Computed values

| crystal | symmetry | theory | remark | energy of mixing from Cs3Sb2Br9 and Cs3Bi2Br9 in the P-3m1 structure [meV/atom] |
|---|---|---|---|---|
| Cs3BiSbBr9 | P3m1 | PW91 | doubtful: it includes the strain energy of another functional's geometry | -0.199 |